Formula, Space group, System, Method, Largest lasting moment of a d shell in the paramagnet [μB], Largest instantaneous moment of a d shell [μB]
FeGe2, I4/mcm, "Rh substituting for Ge, 1 in 16", PBEsol+DMFT, 1.000, 1.948